Simulation summary

NiAl2TeO6 (C2/c) by r2SCAN+U → electric field gradient Vzz at Ni 3.88 ×10²¹ V/m², EFG asymmetry parameter η at the Ni site 0.01, absolute value of the nuclear quadrupole coupling constant of nickel 15.2 MHz, highest nuclear quadrupole resonance frequency of nickel 7.60 MHz, electric field gradient Vzz at Al -1.76 ×10²¹ V/m², EFG asymmetry parameter η at the Al site 0.91
CsNbSeS2 (P-1) by r2SCAN+rVV10 → formation energy -1.21 eV/atom
Ca4Pd3Ge (Pmm2) by r²SCAN → worst-axis resistivity scaling figure of merit ρ0 × λ 89.5 ×10⁻¹⁶ Ω m²
Zr2Nb2C3 (C2/m) by r²SCAN → elastic modulus c44 146 GPa, elastic modulus c55 129 GPa, elastic modulus c66 162 GPa, elastic modulus c15 36.6 GPa, elastic modulus c25 -11.0 GPa, elastic modulus c35 26.5 GPa
LiPb2InBr6 (R3) by r2SCAN shifted to the HSE06 gap+SOC → theoretical optical absorption onset relative to Eg 0.27 eV, photon energy at which the direct absorption coefficient reaches 10 μm⁻¹ 3.24 eV, direct contribution to the absorption coefficient at 589 nm 0.00 per μm, maximum theoretical PV efficiency for a 0.5-micrometer-thick absorber (direct absorption only) 13.5 %
boron monoselenide (R3m) by r2SCAN+rVV10 → rigidity modulus 39.4 GPa, E-modulus 94.4 GPa, Poisson's ratio ν 0.20, mass density 4.58 g/cm³, hydrostatic bulk modulus 29.8 GPa, universal anisotropy index A^U 13
LaRhSn (P-62m) by r²SCAN → unscreened plasma frequency 2.71 eV, √⟨v_F²⟩ 2.66 ×10⁵ m/s, ρ0λ product 20.7 ×10⁻¹⁶ Ω m², ωp,min 2.59 eV, Drude plasma energy (maximum over directions) 2.92 eV, ρλ product along the best axis 17.5 ×10⁻¹⁶ Ω m²
nickel molybdate (Cmcm) by GW (G₀W₀@r2SCAN) → theoretical band gap 4.11 eV [experimental value: NiMoO4 (C2/m): band gap = 2.2 eV]
Rb2Ag2HfTe4 (C222) by r2SCAN+rVV10 → rigidity modulus 11.5 GPa, E-modulus 29.6 GPa, Poisson's ratio ν 0.29, mass density 5.80 g/cm³, hydrostatic bulk modulus 23.0 GPa, universal anisotropy index A^U 0.17
RbHoTe2 (R-3m) by r2SCAN+rVV10 → shortest Ho–Te bond length 3.08 Å, shortest Rb–Te bond length 3.60 Å
NiRhAsO6 (P-31c) by r2SCAN+U → mean Ni Bader volume 9.0 Å³, mean Rh Bader volume 10.2 Å³, mean As Bader volume 5.9 Å³, mean O Bader volume 11.0 Å³
Au3Sb2Te2 (P-1) by r2SCAN+rVV10 → elastic modulus c45 10.5 GPa, elastic modulus c46 5.7 GPa, elastic modulus c56 3.6 GPa